cadmium zeolitic imidazolate framework with chlorine in the 2-position and hydrogen in the 4,5-positions / PBE-D4 / static permittivity: 2.08 / density: 1.06 g/cm³ / largest sphere that fits: 12.4 Å